DFT results

With CCSD(T)//ωB97X-D3(BJ), we obtain for the gas-phase DI channel e⁻ + GaI2 → 2e⁻ + GaI⁺ + I (remark: not checked against measurements) a thermodynamic energy threshold E_thr at 0 K of 10.06 eV.
Calculations on the gas-phase dissociative electron attachment e⁻ + MgCpH → MgCp + H⁻ with PBE0-D3(BJ)//ωB97X-D3(BJ) (remark: not checked against measurements) yield a thermodynamic energy threshold E_thr at 0 K of 2.26 eV.